| compound | system | method | remark | result |
|---|---|---|---|---|
| interstitial N at the coincidence interface of tetragonal MoSi2(110) with two sheets of graphene | one solute atom per 0.71 nm², matched at 4:13 surface cells, rotated by 13.9°, graphene strained by 2.1% and 1.8% | RPBE+D4 | not checked against measurements; an idealized interface, with no sites tried inside the graphene | ΔE<sub>seg</sub> for the preferred segregation site, vs an interstitial site in bulk MoSi<sub>2</sub> (<0 = bound) -4.15 eV |
| interstitial H at the coincidence interface of tetragonal MoSi2(110) with Si-terminated 3C-SiC(111) | one solute atom per 0.71 nm², matched at 4:9 surface cells, rotated by 0.1°, SiC strained by -2% and -2.3% | DFT-r2SCAN | not checked against measurements; an idealized interface, with no sites tried inside the SiC | ΔE<sub>seg</sub> for the preferred segregation site, vs an interstitial site in bulk MoSi<sub>2</sub> (<0 = bound) -1.29 eV |
| interstitial H at the (103)[010] symmetric tilt grain boundary in C11b MoSi2 | one solute atom per 0.99 nm² | DFT-r2SCAN | not checked against measurements | ΔE<sub>seg</sub> for the preferred segregation site, vs an interstitial site in bulk MoSi<sub>2</sub> (<0 = bound) 0.00 eV |
| interstitial F at the coincidence interface of tetragonal MoSi2(110) with Ti(0001) | most favorable interstitial site, one solute per 0.71 nm² of interface, 4:9 coincidence of surface cells, twist angle 0.1°, in-plane strains of 2.8% and 2.5% in Ti | DFT-r2SCAN | not checked against measurements; an idealized interface, with no sites tried inside the Ti | segregation energy from the MoSi<sub>2</sub> lattice interior, interstitial reference site (negative = stable segregation) -6.02 eV |
| interstitial N at the coincidence interface of tetragonal MoSi<sub>2</sub>(110) with Ti-terminated TiN(111) | one impurity atom per 0.71 nm², near-coincidence match of 4:9 surface cells, in-plane rotation 0.1°, misfit accommodated by straining TiN 0.9% and 0.6% | DFT-PBEsol | not checked against measurements; an idealized interface, with no sites tried inside the TiN | ΔE<sub>seg</sub> for the preferred segregation site, vs an interstitial site in bulk MoSi<sub>2</sub> (<0 = bound) -3.51 eV |
| interstitial F at the coincidence interface of tetragonal MoSi2(110) with β-Si3N4(0001) | one solute atom per 0.53 nm², matched at 3:1 surface cells, rotated by 29.9°, Si3N4 strained by 3.1% and 2.8% | DFT-PBEsol | not checked against measurements; an idealized interface, with no sites tried inside the Si3N4 | ΔE<sub>seg</sub> for the preferred segregation site, vs an interstitial site in bulk MoSi<sub>2</sub> (<0 = bound) -4.87 eV |
| interstitial N at the coincidence interface of tetragonal MoSi2(110) with N-terminated wurtzite AlN(000-1) | one impurity atom per 0.71 nm², near-coincidence match of 4:9 surface cells, in-plane rotation 0.1°, misfit accommodated by straining AlN -2.8% and -3.1% | DFT-r2SCAN | not checked against measurements; an idealized interface, with no sites tried inside the AlN | ΔE<sub>seg</sub> for the preferred segregation site, vs an interstitial site in bulk MoSi<sub>2</sub> (<0 = bound) -3.91 eV |
| interstitial N at the coincidence interface of tetragonal MoSi2(110) with Ta-terminated WC-type TaN(0001) | one solute atom per 0.71 nm², matched at 4:9 surface cells, rotated by 0.1°, TaN strained by 2.8% and 2.5% | DFT-PBEsol | not checked against measurements; an idealized interface, with no sites tried inside the TaN | ΔE<sub>seg</sub> for the preferred segregation site, vs an interstitial site in bulk MoSi<sub>2</sub> (<0 = bound) -4.16 eV |
| interstitial H at the coincidence interface of tetragonal MoSi2(110) with Ru(0001) | 1.24 nm² of interface per solute atom, supercell with 7:19 surface cells, rotation angle 4.2°, in-plane strains in Ru of 1.6% and 1.3% | DFT-PBEsol | not checked against measurements; an idealized interface, with no sites tried inside the Ru | ΔE<sub>seg</sub> for the preferred segregation site, vs an interstitial site in bulk MoSi<sub>2</sub> (<0 = bound) -0.99 eV |